{"compound": "In₄NP₃", "space_group": "R3m", "system": "+1% isotropic strain within the (0001) plane", "method": "DFT-HSE06", "remark": "doubtful: the average over energy may be far from the value at the Fermi level itself, and can even change the other way", "average DOS within approximately ±0.2 eV of the Fermi level [states/eV per atom]": 0.031}